DFT results

Calculations on SnSiO4 (space group Cmmm) (+1% uniaxial strain along [001]) with DFT (PBE) yield a distance from oxygen to the furthest atom in its first coordination sphere of 2.296 Å and an average lateral strain of -0.309 %.